formula  case  functional  remark  result
interstitial O in the near-interface region of the Al2SiO5/GaN(0001) system  4.6 Å into the amorphous Al2SiO5 from interface 2, the N face, (000-1), of GaN against Al2SiO5, bonded to 2 Al + 1 O at charge 0, bonded to 2 Al at charge -2, Fermi level at the VBM of GaN, against O2 molecules  HISS  one site in one model; not checked against measurements  formation energy (charge 0) 0.86 eV
CCHCO adsorbate on Ir(100)  -  optB88-vdW//rev-vdW-DF2  the same calculation in rev-vdW-DF2 missed its lab check  formation energy (against CH4(g), H2O(g) and H2(g)) 3.43 eV
atomic O adsorbate on the Si termination of Mo3Si(110) after preadsorption of C to an areal density of 11.1 atoms/nm²  1.35 nm² cell  optB88-vdW//rev-vdW-DF2  the same calculation in rev-vdW-DF2 missed its lab check on clean surfaces; the surface itself rearranges; the layer rearranges into a lower form than its reference; may include a further rebuilding of the surface  formation energy (against H2O(g) and H2(g)) -1.00 eV; change in adsorption energy from the clean surface (positive if weaker) -0.24 eV
near-interface In_P in the Al2O3/In-terminated InP(001) system  4.7 Å into the InP from interface 2, the lower cation-terminated (001) face of InP against Al2O3, at a site bonded to 4 In, Fermi level at the VBM of InP, against tetragonal In and black P  HSE  one site in one model; a hybrid's energy for a metal is a doubtful reference; not checked against measurements  formation energy (charge +2) 1.68 eV; formation energy (charge +1) 2.25 eV; formation energy (charge 0) 2.76 eV; formation energy (charge -1) 3.73 eV; formation energy (charge -2) 5.14 eV
AlHCl on the Al/Cu-terminated (101) facet of the θ phase of CuAl2  -  rev-vdW-DF2  this method missed its lab check  formation energy (against Al(s) and HCl(g)) -1.60 eV
substitutional In on an Hf site near the amorphous HfO2/amorphous InGaZnO4 interface  5.7 Å into the amorphous HfO2 from interface 1, at a site bonded to 7 O, Fermi level at the VBM of amorphous InGaZnO4, against tetragonal In and hcp Hf  HISS  one site in one model; not converged with the cell's size; a hybrid's energy for a metal is a doubtful reference; not checked against measurements  formation energy (charge +1) 5.08 eV
atomic H adsorbed on Si-terminated tetragonal WSi2(112) precovered with 12.1 O per nm²  1.24 nm² cell  rev-vdW-DF2  this method missed its lab check on clean surfaces; the surface itself rearranges; the layer rearranges into a higher form than its reference, and a lower one may exist; may include a further rebuilding of the surface  formation energy (against H2(g)) -0.06 eV; change in adsorption energy from the clean surface (positive if weaker) 0.51 eV
NH2NH adsorbed on Rh(211) precovered with 1.7 (EtCp) per nm²  1.78 nm² cell  optB88-vdW//rev-vdW-DF2  the same calculation in rev-vdW-DF2 missed its lab check on clean surfaces  formation energy (against NH3(g) and H2(g)) 0.52 eV
In on Hf's site near the interface of amorphous HfO2 on amorphous InGa3Zn2O8  5.7 Å into the amorphous HfO2 from interface 2, at a site bonded to 7 O, Fermi level at the VBM of amorphous InGa3Zn2O8, against tetragonal In and hcp Hf  r²SCAN  one site in one model; not converged with the cell's size; not checked against measurements  formation energy (charge +1) 7.41 eV
cyclo[CCCCHCH] adsorbed on Al-terminated D023-ZrAl3(110)  -  rev-vdW-DF2  this method missed its lab check  formation energy (against CH4(g) and H2(g)) 6.53 eV
O atom in an interstitial position near the boundary between monoclinic HfO2(001) and amorphous SiO2  6.3 Å into the monoclinic HfO2 from interface 1, bonded to 3 Hf + 1 O at charge +2, bonded to 3 Hf at charge -2, Fermi level at the VBM of monoclinic HfO2, against O2 molecules  r²SCAN  one site in one model; not checked against measurements  formation energy (charge +2) 0.30 eV; formation energy (charge +1) 1.08 eV; formation energy (charge 0) 1.59 eV; formation energy (charge -1) 3.22 eV
Hf on Si's site near the interface of pseudomorphic Si0.75Ge0.25 on Si(001)  2.1 Å into the Si0.75Ge0.25 from interface 1, at a site bonded to 4 Si, Fermi level at the VBM of Si0.75Ge0.25, against hcp Hf and Si  HISS  one site in one model; includes a wider rearrangement of the stack; a hybrid's energy for a metal is a doubtful reference; not checked against measurements  formation energy (charge +2) 3.15 eV